{"formula": "LaCo4Ga6", "sg": "No. 187", "xc": "r²SCAN", "largest spin moment within a sphere [μB]": 1.44}
{"formula": "Li3CmSb2", "sg": "No. 164", "xc": "r²SCAN", "site moments (Cm) [μB]": 6.91, "site moments (Sb) [μB]": -0.04}